When In on Ge's site at the coherent twin boundary on (111) in Ge [Fd-3m] (charge 0, with its carrier, as in a heavily doped crystal) is calculated with r2SCAN (VASP) (remark: not checked against measurements), the ΔE_seg (site adjacent to the fault plane, nearest position, negative = segregation favored) is -0.043 eV.
We ran HSE06 on r2SCAN geometries on Sn_Ga at the (0001) I1 stacking fault in GaN [P6_3mc] (defect charge of +1) (remark: not checked against measurements) and found that its dopant segregation energy at the site closest to the fault plane, taken from the side of the polar fault with the lower dopant energy, negative values meaning segregation is favored is 0.008 eV and its minimum segregation energy over sites near the planar fault, for the side of the polar fault on which the defect has the lower energy, negative if bound to the fault is -0.004 eV.
We ran PBEsol on r2SCAN geometries on chromium on a rhodium site at a coherent twin boundary (CTB) on (111) in Rh [Fm-3m] (remark: not checked against measurements; this method finds another magnetic state) and found that its ΔE_seg (site adjacent to the fault plane, nearest position, negative = segregation favored) is -0.056 eV and its ΔE_seg (most favorable site near the fault, negative = segregation favored) is -0.069 eV.
When boron interstitial at an intrinsic-type stacking fault with (111) fault plane in Cu [Fm-3m] is calculated with DFT (r2SCAN) (remark: not checked against measurements), the minimum segregation energy over the fault sites (E_seg < 0 when bound) is -0.140 eV.
We ran PBEsol on r2SCAN geometries on one Al atom replacing one C atom at the (4,2)-type single Shockley SF on (0001) in SiC [P6_3mc] (6H, Zhdanov sequence towards the Si face, q = -1) (remark: not checked against measurements) and found that its dopant segregation energy at the site closest to the fault plane, taken from the side of the polar fault with the lower dopant energy, negative values meaning segregation is favored is -0.051 eV.
When Na_Zn at the (0001) I1 stacking fault in ZnO [P6_3mc] (defect charge of -1) is calculated with PBEsol on r2SCAN geometries (remark: not checked against measurements), the dopant segregation energy at the site closest to the fault plane, taken from the side of the polar fault with the lower dopant energy, negative values meaning segregation is favored is 0.048 eV and the minimum segregation energy over sites near the planar fault, for the side of the polar fault on which the defect has the lower energy, negative if bound to the fault is 0.003 eV.
When Pt on Ru's site at the I2 stacking fault on (0001) in Ru [P63/mmc] is calculated with DFT (r2SCAN) (remark: not checked against measurements), the ΔE_seg (site adjacent to the fault plane, nearest position, negative = segregation favored) is -0.359 eV.
We ran PBEsol on r2SCAN geometries on Au on Mo's site at the coherent twin boundary on (112) in Mo [Im-3m] (remark: not checked against measurements) and found that its ΔE_seg (site adjacent to the fault plane, nearest position, negative = segregation favored) is -0.469 eV and its ΔE_seg (most favorable site near the fault, negative = segregation favored) is -0.530 eV.
We ran RPBE on rescaled r2SCAN geometries (VASP) on interstitial hydrogen at a coherent (111) twin boundary in Al [Fm-3m] (remark: not checked against measurements) and found that its minimum segregation energy over the fault sites (E_seg < 0 when bound) is -0.032 eV.
When one Hf atom filling a single Ni vacancy 1.7 Å beneath the Ni/Si-terminated (111) facet of NiSi (b < a < c setting, Hf relaxes off-site) is calculated with rev-vdW-DF2 (remark: this method missed its lab check on pure metals; a host atom moved far off its site; reference state: metastable, as a structure with a displaced host atom lies lower), the energy of segregation from the corresponding site 4.0 Å deep to this site (negative if favorable) is -1.02 eV.
We ran r2SCAN (VASP) on substitutional Te on the As site at the (111) extrinsic stacking fault in GaAs [F-43m] (defect charge of +1) (remark: not checked against measurements; uncertain by about 0.005 eV from the potential step across the fault) and found that its dopant segregation energy at the site closest to the fault plane, taken from the side of the polar fault with the lower dopant energy, negative values meaning segregation is favored is -0.015 eV and its minimum segregation energy over sites near the planar fault, for the side of the polar fault on which the defect has the lower energy, negative if bound to the fault is -0.035 eV.
We ran DFT (r2SCAN) on scandium on an aluminum site at an antiphase domain boundary lying on (112) in NiAl [Pm-3m] (R = 1/2[11-1]) (remark: not checked against measurements) and found that its ΔE_seg (site adjacent to the fault plane, nearest position, negative = segregation favored) is -0.276 eV.
We ran PBEsol on rescaled r2SCAN geometries (VASP) on Si_P at the (111) intrinsic stacking fault in GaP [F-43m] (defect charge of -1) (remark: not checked against measurements; uncertain by about 0.005 eV from the potential step across the fault) and found that its dopant segregation energy at the site closest to the fault plane, taken from the side of the polar fault with the lower dopant energy, negative values meaning segregation is favored is 0.006 eV and its minimum segregation energy over sites near the planar fault, for the side of the polar fault on which the defect has the lower energy, negative if bound to the fault is -0.002 eV.
We ran PBEsol on r2SCAN geometries on Hf substituting for Ru at the unstable stacking fault for [001] slip on the (110) plane of RuAl [Pm-3m] (remark: not checked against measurements; the reference site may not be converged; the straight path's top, though a path that relaxes sideways is lower) and found that its ΔE_seg (site adjacent to the fault plane, nearest position, negative = segregation favored) is -0.502 eV.
When interstitial H at the intrinsic stacking fault on (111) in InAs [F-43m] (charge +1) is calculated with HSE06 on r2SCAN geometries (VASP) (remark: not checked against measurements; uncertain by about 0.005 eV from the potential step across the fault), the minimum segregation energy over sites in the planar fault, for the side of the polar fault on which the defect has the lower energy, negative if bound to the fault is -0.040 eV.
We ran DFT (r2SCAN) on Cr on Mo's site at the stacking fault on (110) in MoSi2 [I4/mmm] (with a shift of 1/4[1-11]) (remark: not checked against measurements) and found that its ΔE_seg (site adjacent to the fault plane, nearest position, negative = segregation favored) is -0.122 eV.